amorphous SiO2 of ordinary density, built by bond switching, reaction Si-O + NH3 → Si-NH2 + H-O of one molecule with one Si-O bond, at one 1.61 Å bond picked as typical, with the attacked Si bonded to 4 O, and the leaving O to 2 Si at an angle of 146° to the bond, in the product
functional: r2SCAN+rVV10
remark: the glass is a bond-switching model; other bonds change too
internuclear distance r between the attacked silicon and the leaving oxygen: 2.48 Å
Si–N distance (attacked atom to the molecule's N): 1.76 Å
interatomic distance between the reacting molecule's N and the migrating H: 3.25 Å
d(O_leaving–H_transferred): 0.97 Å